First-principles data

HSE06 ΔSCF on r2SCAN+rVV10 geometries gives a surface O atom (bonded to H and Sn, and to Ti of the adsorbate; 0.1 Å above the adsorbate-free surface's top heavy atom) beside the adsorbed product of the step O-H* + TiCl4 → O-TiCl3* + HCl on hydroxylated rutile SnO2(110), with 4.7 terminal OH and 4.7 bridging OH per nm² (coverage 0.78 per nm²) (remark: its lab check passed, but had no case like this; the product may have lower forms) a core-level O 1s binding energy (from the vacuum level of the adsorbate-free surface, calibrated to one measured line) of 536.94 eV and a core-level O 1s binding-energy shift (relative to the substrate's own line) of 0.91 eV.

one-shot HSE06 on r2SCAN+rVV10 orbitals and geometries predicts that a free-standing (-111) film of 6 cation layers cut from monoclinic (P21/c) ZrO2 (bare, doped with 2 In for Zr and 1 O vacancy per 44 Å² cell, dopants in the second cation layer) (remark: not checked against measurements; includes a move of the O vacancy to the surface) has a solution energy (taking up bixbyite In2O3 and giving off monoclinic ZrO2) of 0.709 eV per In.

TASK predicts that an O vacancy–N complex near the amorphous Al2O3/bixbyite In2O3(001) interface (1.2 Å into the amorphous Al2O3 from interface 1) (remark: one site in one model; a metastable level in HSE06; includes a wider rearrangement of the stack; the same calculation in HSE06 missed its lab check) has a transition level above valence band of bixbyite In2O3 (+4/+3) of 1.12 eV and a transition level above valence band of bixbyite In2O3 (+3/+2) of 0.07 eV.

rev-vdW-DF2//r2SCAN+rVV10 predicts that the reaction N-GaCl2* + NH3 → N-GaCl(NH2)* + HCl (co-reactant's ligand exchange; following N-H* + GaCl3 → N-GaCl2* + HCl; the grafted Ga is bonded to one N and one NH2 of the surface) on GaN(10-10), with one NH2 on each top Ga and one H on each top N (0.99 nm² cell) (remark: not checked against measurements) has an adsorption energy before reaction (negative if bound) of -0.43 eV, a reaction energy (from the separated reactants to the separated products) of 1.02 eV, a reaction energy (from the separated reactants to the separated products, at the best site found) of 0.95 eV, a reaction energy (from the separated reactants to the adsorbed products, before desorption) of -0.47 eV and a desorption energy of the gaseous product of 1.49 eV.

r2SCAN with semicore states gives an In atom (bonded to 6 O at 2.11 to 2.35 Å) (the higher in coupling of 2 such) in am-In2O3 (defect-free, quenched sample 5) (remark: such values missed their lab check, which had only other elements; a learned potential made the glass) a quadrupole coupling C_Q of ¹¹⁵In of 231 MHz.

r²SCAN gives a Rh substitutional on Ti in antiferrodistortive strontium titanium oxide (charge -1, atom: Ti with 6 O at 1.89 to 1.98 Å, 3.9 Å from the defect) a Bader charge of Ti (ground state) of 2.27 e and a change in the Bader charge of Ti (from the perfect crystal) of -0.02 e.

RPBE on r2SCAN geometries predicts that P_Ta substitutional defect in amorphous Ni50Ta50 (mean over sites) (remark: the same calculation in r2SCAN missed its lab check; a learned potential made the glass; only 1 site gave a value; sites were chosen for an easy hop of the host's atom) has an activation energy of the vacancy hop relative to Ta's own (barrier difference less binding) of 0.60 eV.

RPBE//rev-vdW-DF2 predicts that the reaction Ni(tmeda)Cl2* + Al(N(CH3)2)2* → Ni(tmeda)Cl* + Al(N(CH3)2)2Cl* on Al-terminated Ni2Al3(10-11) (tmeda: tetramethylethylenediamine) has an activation barrier from the separately adsorbed reactants of 0.23 eV.

ωB97M-V/C-PCM//B3LYP-D4 gives HBr-induced splitting of AlCl2(H2O)-AsH2 (AlAs model cluster) at its Al–As bond under aqueous conditions (3 further explicit waters, etchant at 1 mol/L, its parts already together, an alternative to the lowest path found, a path on which the metal first binds the new group) (remark: this method missed its lab check; the metal has fewer neighbors than in many solids, so may react far more easily than its film; the metal may hold too few waters; ωB97M-V's barriers on metals are below measured ones) a Gibbs energy barrier at 25 °C (largest rise from the reactants or any minimum reached first) of 46.0 kJ/mol.

HSE06-D3(BJ)//r2SCAN+rVV10 predicts that the ligand transfer F* + AlCl(CH3)2 → Cl* + AlF(CH3)2, which hands Cl to a top Si atom (originally bonded to 3 N and 1 F) on β-phase Si3N4(0001) with surface densities of 6.0 nm⁻² for fluorine and 6.0 nm⁻² for NH (1.50 nm² cell) (remark: not checked against measurements) has an adsorption energy before reaction (negative if bound) of -0.97 eV and a reaction energy (from the separated reactants to the separated products) of 0.34 eV.

ωB97M-V//ωB97X-D3(BJ) predicts that the gas-phase dissociation NMe2⁺ (rearranged) → NMe⁺ (rearranged) + CH3 (parent molecule: dimethylaminyl radical) (remark: not checked against measurements) has a dissociation energy at 0 K of 4.89 eV.

PBEsol ΔSCF on r2SCAN+rVV10 geometries predicts that a Mo atom (in F6Mo; bonded to 6 F, and to Ge of the surface) of reacted MoF6 (split into F5Mo (on Ge) and F (on Si)) on (100) surface of Si0.5Ge0.5 with each dimer capped by OH at silicon and H at germanium, the groups alternating sides along the row (coverage 0.82 per nm²) (remark: its lab check passed, but had no case like this; one random arrangement of the alloy; its calibration, in a metal, may not carry over; other products may be lower; less sure, as electrons probably drifted into a level that the hole pulls down; functionals disagree widely; less sure for a transition metal in a compound) has a core-level Mo 3d5/2 binding energy (from the vacuum level of the adsorbate-free surface, calibrated to one measured line) of 235.59 eV.

r²SCAN gives an O atom (bonded to 1 In and 2 Ga; 3.27 Å from the defect) at an O vacancy (charge 0; the missing O was bonded to 1 In, 1 Ga and 2 Zn; nearest metals Zn at 1.7 Å, In at 1.7 Å, Zn at 1.8 Å, Ga at 2.4 Å and Ga at 3.6 Å) in amorphous indium gallium zinc oxide with an atomic ratio of In:Ga:Zn = 1:4:1 (remark: such values missed their lab check; a learned potential made the glass) a quadrupole coupling C_Q of ¹⁷O of 5.17 MHz and a field-gradient asymmetry η of 0.35.

r²SCAN gives Cu on Al's site in zinc-blende AlP in F-43m (remark: this charge state isn't settled) a distance from the Cu atom to its nearest neighbour, P (charge 0) of 2.29 Å and a displacement of the Cu atom from the lattice site (charge 0) of 0.08 Å.

DD-PBE0 on HSE06 geometries predicts that a P substitutional on Si in zircon-type ZrSiO4 (charge -2, spin 1/2, about C1 symmetry, nucleus: Zr with 8 O at 2.10 to 2.34 Å, 3.1 Å from the atom with the most spin) (remark: this charge is never the stable one; the isotropic part is numerically unsure by about 3 MHz; the isotropic part lacks core polarization) has an isotropic ⁹¹Zr hyperfine coupling a of 7.02 MHz.

HSE06 predicts that an Ag substitutional on Hf in m-hafnium dioxide (charge 0, spin 1/2, about C1 symmetry) has a net spin on all the Ag atoms of 0.00 electrons, a net spin on all the Hf atoms of -0.03 electrons and a net spin on all the O atoms of 1.03 electrons.

r²SCAN gives a Si vacancy near the interface of SiO2 on Si(111) (0.7 Å into the Si from interface 2, at a site bonded to 1 O + 3 Si) (remark: one site in one model; shallow levels aren't counted) a stable charge with the Fermi level at the VBM of Si of 0.00 e and a stable charge with the Fermi level at the CBM of Si of -1 e.

DD-r2SCAN gives Au on Zr's site in monoclinic ZrO2 in P21/c (net spin 1 μB at charge 0 and 0 μB at charge -1) (remark: one charge is never the lowest (negative U)) a mass-weighted displacement ΔQ between the charge states (0/-1) of 2.78 amu^½ Å and a largest displacement of an atom between the charge states (0/-1) of 0.20 Å.

PBEsol gives the band of the symmetric C-H stretch of CH3 bonded to three Mo (one mode per cell) at the reacting site before the step Me* + H* → CH4 (earlier: CH4 dissociates at a bond to H) on bare Mo(110) surface (1.1 nm² cell) (remark: not checked against measurements) an infrared intensity (per cell, field normal to the surface) of 0.2 km/mol.

r²SCAN predicts that an added Co atom in a-LaAlO3 (charge 0, mean over cells' lowest sites) (remark: a learned potential made the glass) has a Bader charge of Co of 0.22 e and a net spin moment of 1 μB.

ωB97M-V//ωB97X-D3(BJ) gives the metathesis reaction CuCl + Ga(CH3)3 → Cu(CH3) + Ga(CH3)2Cl in the gas phase (remark: not checked against measurements) a reaction enthalpy at 298 K of -3.5 kJ/mol, a Gibbs energy of reaction at 100 °C and 1 bar of -4.4 kJ/mol, a Gibbs energy of reaction at 200 °C and 1 bar of -5.0 kJ/mol, a Gibbs energy of reaction at 300 °C and 1 bar of -5.6 kJ/mol and a Gibbs energy of reaction at 400 °C and 1 bar of -6.1 kJ/mol.

PBEsol ΔSCF on r2SCAN+rVV10 geometries gives a surface Ge atom (bonded to 3 Ge, and to Sn of the adsorbate; 0.8 Å below the adsorbate-free surface's top heavy atom) beside the adsorbed product of the step Sn(NMe2)4 → Sn(NMe2)3* + NMe2* on bare Ge(100) p(2×2) surface with tilted dimers (coverage 0.78 per nm²) (remark: its lab check passed, but had no case like this; a 3p hole stands in for the 3d one; the product may have lower forms) a core-level Ge 3d5/2 binding energy (from the vacuum level of the adsorbate-free surface, calibrated to one measured line) of 34.21 eV and a core-level Ge 3d5/2 binding-energy shift (relative to the substrate's own line) of 0.39 eV.

ωB97M-V//ωB97X-D3(BJ) predicts that the homogeneous gas-phase protolytic reaction between SiBr4 and H2O2 producing SiBr3OOH and HBr has a reaction enthalpy at 298 K of -13.2 kJ/mol, a Gibbs energy of reaction at 100 °C and 1 bar of -15.2 kJ/mol, a Gibbs energy of reaction at 200 °C and 1 bar of -16.0 kJ/mol, a Gibbs energy of reaction at 300 °C and 1 bar of -16.9 kJ/mol and a Gibbs energy of reaction at 400 °C and 1 bar of -18.0 kJ/mol.

r2SCAN+rVV10 gives the reaction O-H* + InMe2(dmp) → O-InMe(dmp)* + CH4 (first ligand exchange; dmp = 3-dimethylaminopropyl) on a-InGaZnO4 at a surface coverage of 6.9 OH/nm² (1.16 nm² cell) (remark: this method missed its lab check on barriers; one patch of a glass that a learned potential made) an activation barrier (from the adsorbed state) of 0.70 eV, a transition-state energy (relative to the separated reactants) of -0.55 eV, a reverse barrier (from the adsorbed products) of 1.83 eV and an overall barrier (largest rise from any state to a later one, desorption included) of 0.70 eV.

r²SCAN gives an O atom (bonded to 2 Ga and 1 Zn; 2.98 Å from the defect) at an O vacancy (charge +2; the missing O was bonded to 2 Ga and 1 Zn; nearest metals Zn at 2.4 Å, Ga at 2.5 Å, Ga at 2.8 Å, Ga at 2.9 Å and Zn at 3.3 Å) in gallium zinc oxide (amorphous, 2 Ga per 1 Zn) (remark: such values missed their lab check; a learned potential made the glass) a quadrupole coupling C_Q of ¹⁷O of 4.37 MHz and a field-gradient asymmetry η of 0.77.

LAK on r2SCAN geometries predicts that a Zn atom (bonded to 3 O; to 4 O without the defect; 3.09 Å from the defect) at interstitial H (charge -1; as H on metal; nearest metals Zn at 1.6 Å, Zn at 1.9 Å, Zn at 2.1 Å, Zn at 3.0 Å and Zn at 3.1 Å) in indium zinc oxide (amorphous, 1 In per 5 Zn) (remark: such values missed their lab check; a learned potential made the glass; usually not the lowest form at this charge) has a quadrupole coupling C_Q of ⁶⁷Zn of 55.3 MHz.

r²SCAN predicts that a C substitutional on B next to a Be substitutional on B in c-boron nitride (in its lowest form at each charge) (remark: the pair may not be bound; not checked against measurements) has a lowest principal value of the elastic dipole (positive if it expands the crystal) (charge -2, Fermi level at the valence band top) of 6.4 eV, a middle principal value of the elastic dipole (positive if it expands the crystal) (charge -2, Fermi level at the valence band top) of 14.3 eV and a highest principal value of the elastic dipole (positive if it expands the crystal) (charge -2, Fermi level at the valence band top) of 28.2 eV.

HSE06 on r2SCAN+rVV10 geometries predicts that perovskite CaTiO3 with 1 Na for Ca and 1 Nb for Ti in 8 formula units (one quasi-random cell, stress-free, space group P1) (remark: not checked against measurements) has a computed band gap of 3.97 eV.

HSE06-D3(BJ)//r2SCAN+rVV10 gives the reaction Sc* + 3 F* + 3 Ga(NMe2)3(g) → Sc vacancy + Sc(NMe2)3(g) + 3 GaF(NMe2)2(g) at a top Sc atom (originally bonded to 6 F) on ScF3(100) at its sixfold site (1.62 nm² cell) (remark: r2SCAN+rVV10 missed its lab check on which materials etch; includes a rearrangement of the surface; the vacancy's form may be peculiar to r2SCAN+rVV10) an overall reaction energy per atom removed of 6.95 eV.

r2SCAN+rVV10 gives the band of the Si-O stretch of OH bonded to Si (mixed with the motion of the slab's own bonds; 4 modes per cell) at the reacting site before the step Mg-O-H* + HfCl4 → Mg-O-HfCl3* + HCl (earlier: MgCp2 binds at O-H and loses Cp as CpH, then H2O replaces the grafted group's Cp with OH, releasing CpH) on α-cristobalite SiO2(101) surface with 4.9 single silanol groups per nm² (1.6 nm² cell) (remark: such values missed their lab check in r2SCAN+rVV10; other bonds also changed, which the equation doesn't show) a harmonic wavenumber (intensity-weighted mean) of 907 cm-1 and a harmonic wavenumber with D in place of H of 908 cm-1.

HSE06 on r2SCAN+rVV10 geometries gives antipolar Pbca-Hf0.5Zr0.5O2 with 6.25% of the host cations replaced by erbium and 1.56% of the oxygen sites left vacant to compensate (clamped to the polar phase's (111) plane at +2% biaxial strain, in its own lowest orientation, one quasi-random Hf15Zr15Er2O63 cell) (remark: not checked against measurements; 4f levels left out) a highest filled level relative to the polar Pca21 film's (aligned at the anions) of -0.07 eV and a lowest empty level relative to the polar Pca21 film's (aligned at the anions) of 0.14 eV.

HISS predicts that a Si dangling bond (backed by three Si, a centre of the Pb family) with added NH2 near the interface of SiO2 on fully strained Si0.75Ge0.25(110) (a∥ = a_Si) (0.8 Å into the Si0.75Ge0.25 from interface 2) (remark: one site in one model; the site was built around H, so may be tight; a lower structure may be missing; its depth differs with its charge; not checked against measurements) has a passivation reaction energy (negative if exothermic) exchanging atoms with N2 molecules and H2 molecules (Fermi level at mid-gap of Si0.75Ge0.25) of -2.02 eV and a passivation reaction energy (negative if exothermic) from NH3, releasing 1/2 H2 (Fermi level at mid-gap of Si0.75Ge0.25) of -0.80 eV.